{"compound": "Mg₄La₃Sc", "space_group": "P4/mmm", "system": "Li replacing Mg (9-fold site), 12.5% Li", "method": "DFT (PBEsol)", "density of states within about 0.4 eV of the Fermi energy [states/eV per atom]": 1.058}
{"compound": "Sn₆SiO₈", "space_group": "F4̄3m", "system": "Bi replacing Sn, 16.7% Bi", "method": "DFT (r2SCAN)", "average distance from the impurity site to the 2 nearest atoms [Å]": 2.186, "relative change in mean atomic volume [%]": -1.967}
{"compound": "Sc₈Si₃Te₄Se", "space_group": "R3̄m", "system": "W replacing Sc (next to 3 Si and 3 Te), 1 in 16", "method": "hybrid DFT (HSE06)", "substitution energy [eV]": 3.87}
{"compound": "NbRhP", "space_group": "Pnma", "method": "DFT (PBEsol)", "Debye temperature (elastic) [K]": 454.8}